Crystal	System	Theory	Remark	Transition-state energy referenced to the vapor-phase reactant [eV]
reaction Ru(dmpd)2* → Ru(CH3C(CH)CHC(CH2)CH3)(dmpd)* + H* on Ru(0001) precovered with 0.6 dmpd per nm²	1.59 nm² cell, dmpd: 2,4-dimethylpentadienyl	RPBE//rev-vdW-DF2	any barrier to entering the layer is left out	1.73
NH₃* → NH₂* + H* on Mo(110) already carrying 6.2 × 10¹⁴ I adatoms/cm²	surface cell area 1.12 nm²	RPBE//rev-vdW-DF2	any barrier to entering the layer is left out	0.92
dissociation of adsorbed Rh(hfac)(CO)₂ into adsorbed Rh(hfac)(CO) and adsorbed CO on Rh(111) carrying 10.2 preadsorbed Si atoms per nm²	1.57 nm² cell, hfac: hexafluoroacetylacetonate	optB88-vdW//rev-vdW-DF2	the same calculation in rev-vdW-DF2 missed its lab check on clean surfaces' barriers; the barrier may be too high, as the path starts above the reactants' lowest state	-1.91
the reaction HCOOH* → HCO* + OH* on Ir(111) precovered with 2.9 CH2CHCH2 per nm²	1.03 nm² cell	RPBE//rev-vdW-DF2	any barrier to entering the layer is left out	1.14